DFT results

## Ga2LaAg3O6 (No. 12)
SevenNet-0 (machine-learned potential) results
compression modulus: 112 GPa

## (010)-oriented CuAuBa2 surface (No. 38), 11.3 Å film
DFT-LDA results
remark: doubtful: it includes the strain energy of another functional's geometry
surface energy per unit area: 0.69 J m⁻²

## (0001)-oriented InCa3N3 surface (No. 176), 10.0 Å film
DFT (PBEsol) results
electron affinity: 3.17 eV

## In2Hf5 (No. 2), lead on the indium site (PbIn), 1 in 8
DFT (PBEsol) results
a: 3.110 Å
cell length b: 7.010 Å
c-axis length: 7.651 Å
mean dopant–neighbour distance over the 12 closest atoms: 3.154 Å
change in cell volume per atom: 0.450 %

## Hf4Ru (P-1)
r2SCAN meta-GGA results
a: 3.270 Å
cell length b: 5.749 Å
c-axis length: 5.753 Å
ρ: 13.61 g/cc
nearest-neighbor distance averaged over all atoms: 2.784 Å
mean Hf–neighbor distance (14 nearest neighbors): 3.176 Å

## Co4CaP2 (No. 136), neutral phosphorus vacancy defect (VP), 28-atom cell, from the pure elements
r2SCAN meta-GGA results
remark: doubtful: the cells may be in different spin or electronic states, so their differences needn't come from the stated change
E_form: 2.89 eV

## TaCl3Br (No. 12)
HSE06+D3 results
ρ: 4.484 g/cc
nearest-neighbor distance averaged over all atoms: 2.394 Å
a: 12.53 Å
cell length b: 6.858 Å
lattice angle β of the conventional cell: 130.6 deg
mean Ta–neighbor distance (6 nearest neighbors): 2.458 Å

## (010)-oriented ordered In0.25Al0.75P surface (No. 8), 7.9 Å film
r²SCAN+D4 results
electron affinity: 3.68 eV

## (11-20)-oriented Al3InAs2Sb2 surface (No. 160), 10.6 Å film
HSE06 hybrid DFT results
electron affinity: 4.13 eV

## BiAs2S4 (No. 1), tellurium on the bismuth site (TeBi) (site 1 of 2), 1 in 4
DFT (PBEsol) results
ΔE_sub: 1.56 eV

## (010)-oriented AlInScN3 surface (No. 15), 14.0 Å film
HISS results
calculated direct band gap: 1.106 eV

## (110)-oriented RuWNbTa surface (No. 216), 4.5 Å film
r2SCAN meta-GGA results
WF: 4.42 eV

## Hf2Zr3Se10 (C2/m)
HSE06+D3 results
mean spacing of neighbouring layers: 6.319 Å

## AlY3Se2 (No. 71)
r²SCAN-L results
ΔE_f: -1.43 eV per atom

## (100)-oriented BiBaS2F surface (No. 129), 6.3 Å film
HSE06 hybrid DFT results
calculated electronic band gap: 0.46 eV

## AlInTe3 (No. 36)
r²SCAN+D3(BJ) results
compression modulus: 27 GPa

## CeO2, (111) slab, about 9 Å thick
HISS results
calculated direct band gap: 4.328 eV

## 1T-PtSe2 (No. 164), lithium on the platinum site (LiPt), 1 in 9
PET-OMat-S (machine-learned potential) results
remark: doubtful: it includes the strain energy of another functional's geometry
ΔE_sub: 0.67 eV

## AlIn3P2Sb2 (No. 35), neutral phosphorus interstitial (P_i), 32-atom cell
WC results
total spin moment per cell: 0.928 μB
largest on-site spin moment: 0.314 μB

## AgSO4 (P-1), Br substituting for S, 1 in 6
rev-vdW-DF2 results
DOS within ~0.4 eV of E_F: 0.324 states/eV per atom

## AlGa7N6P2 (No. 6), neutral aluminum-on-gallium antisite (AlGa) (site 5 of 5), 32-atom cell
B1WC results
calculated max. energy gap near E_F: 0.600 eV
calculated energy gap between occupied and unoccupied states: 0.600 eV

## CaNiAgGe (P4/nmm), (100) surface, 9.8 Å film
HSE06 hybrid DFT results
calculated electronic band gap: 0.00 eV

## Ni2GeO4 (Fd-3m), Au substituting for Ni, 1 in 8
HSE06 hybrid DFT results
remark: doubtful: the moment doesn't fit the electron count, so bands are partly filled on this k-mesh
calculated max. energy gap near E_F: 0.880 eV
calculated energy gap between occupied and unoccupied states: 0.000 eV
total spin moment per cell: 14 μB
largest on-site spin moment: 1.723 μB

## CuAuSr2 (No. 11)
HSEsol+SOC results
DOS within ~0.2 eV of E_F: 0.476 states/eV per atom

## CdI2-type SiS2, two-dimensional crystal, 2 layers
rVV10 results
VBM depth below vacuum: 6.62 eV

## (001)-oriented PdBa2O3 surface (No. 71), 19.8 Å film
DFT-LDA results
remark: doubtful: it includes the strain energy of another functional's geometry
surface energy per unit area: 0.63 J m⁻²

## Pb2CdSnSe4 (R-3m), neutral Se vacancy (next to 3 Cd and 3 Pb), 32-atom cell, from the pure elements
HSE06 hybrid DFT results
E_form: 2.44 eV

## Ti2SnPtS8 (P3m1), neutral Pt-on-Ti antisite (site 1 of 2), 36-atom cell, from the pure elements
DFT-LDA results
remark: doubtful: it includes the strain energy of another functional's geometry
E_form: 3.46 eV

## RbICl (P-1), (100) surface, 9.1 Å film
DFT-LDA results
remark: doubtful: it includes the strain energy of another functional's geometry
surface energy per unit area: 0.20 J m⁻²

## Au2V3 (No. 139), neutral vanadium-on-gold antisite, 25-atom cell, Au-rich
r2SCAN meta-GGA results
remark: doubtful
E_form: 0.57 eV

## AgIr3Sr2Ge4 (No. 21), neutral iridium vacancy defect (VIr) (4-fold site), 30-atom cell
r2SCAN meta-GGA results
mean outward NN displacement Δr around the defect: 0.192 Å
max. displacement of host atoms: 0.204 Å

## YScCS (R3m), (11-20) surface, 3.6 Å film
r2SCAN meta-GGA results
nearest-neighbor distance averaged over all atoms: 2.217 Å
film thickness (nucleus to nucleus): 2.302 Å
minimum interatomic distance: 2.058 Å